Computed values

Crystal, Symmetry, System, Functional, Volume [Å^3/atom]
Pb2SeTe, #26, -1.5% biaxial strain in the (100) plane, GFN1-xTB (tight binding), 28.8